{"formula": "MnCuGeS4", "sg": "Imma, no. 74", "xc": "DFT-r2SCAN", "absolute value of the nuclear quadrupole coupling constant of manganese [MHz]": 3.12, "highest Mn NQR frequency [MHz]": 0.936, "Ge-site Vzz [×10²¹ V/m²]": -2.78, "asymmetry parameter of the electric field gradient at Ge": 0.38, "absolute value of the nuclear quadrupole coupling constant of germanium [MHz]": 13.2, "highest Ge NQR frequency [MHz]": 2.17}